First-principles data

Q: What does HSE06 give for Ba3Sn2P4 (No. 14)?
A: The theoretical band gap is 1.36 eV.

Q: What does r2SCAN give for Ti35Ta (No. 187) (spin-paired calculation)?
A: The volume is 17.3 Å³/atom.